Calculated properties

1. Ia-3 Gd2O3(110) on F-43m InP(110): r2SCAN+rVV10 with HSE06 band edges (remark: 4f levels left out) VBO (Gd2O3 − InP) -1.89 eV, CBO (Gd2O3 − InP) 2.12 eV
2. crystalline Mo on amorphous HfSiO4 with 2 O/nm² between them: r2SCAN (remark: a learned potential made the glass; this method failed its lab check) effective work function of the metal on the dielectric 4.283 eV
3. interface of SrHfO3 with LaLuO3, strained to LaLuO3 (001): a dielectric-dependent hybrid with spin–orbit coupling (remark: this method failed a lab check: barrier for electrons) CBO (LaLuO3 − SrHfO3) 1.038 eV
4. YTe/α-Ga2O3(0001) metal-semiconductor junction: r2SCAN interface energy -3.33 J m⁻²